{"compound": "HfZr₂S₆", "space_group": "P3̄m1, trigonal", "system": "(112̄0)-oriented surface, 9.4 Å film", "method": "HSE06", "electron affinity [eV]": 4.65}
{"compound": "CaPb₂Te₃", "system": "slab model of the (010) surface, about 10 Å thick, with Zn for the outermost Ca", "method": "HSE06", "electron affinity [eV]": 4.29}